Ge$_2$SnS$_3$Se$_3$ (P3m1, no. 156); rVV10; average volume per atom 23 Å^3/atom